Calculated properties

Calculations on monoclinic Ga₂Al₂B₂Sb₃P₃ (C2) with DFT-LDA (remark: doubtful: it includes the strain energy of another functional's geometry) yield a mixing energy relative to GaAlBP₃ and GaAlBSb₃ in the Imm2 structure of 42.42 meV per atom.